Computed values

crystal  symmetry  system  theory  remark  substitution energy E_sub [eV]
orthorhombic La2Pd4Ga3Si  C222, no. 21  Zn_Ga (4-fold site), site fraction 1/9  GGA-PBEsol  -  0.43
RuO2  Pa-3  W substituting for Ru, 1 in 8  LDA  doubtful: it includes the strain energy of another functional's geometry  -2.44
tetragonal CoSn2  I4/mcm, no. 140  Ni_Co, site fraction 1/8  LDA  doubtful: it includes the strain energy of another functional's geometry  -0.09
monoclinic Sn2OF5  C2/m, no. 12  N_O, site fraction 1/4  r²SCAN  -  4.65
tetragonal Hf4ZrCu  P4/mmm, no. 123  Ta_Zr, site fraction 1/4  r²SCAN  -  0.50
rhombohedral SnSb2Te4  R-3m, no. 166  Pb_Sn, site fraction 1/4  r2SCAN+rVV10  -  -0.32
triclinic Ge5Si2C9  P1, no. 1  Sn_Ge (site 2 of 5), site fraction 1/15  r²SCAN  -  1.20
trigonal Hf2ZrSiC4  P3m1, no. 156  Al_Si, site fraction 1/4  r2SCAN+D3(BJ)-ATM  -  0.34